Computed values

NaAgCl2 (P4/mmm) by TPSS -> computed electronic band gap 1.54 eV
As1 Au1 I1 Sb1 (R3m) by AM05 -> volume 27.3 Å³/atom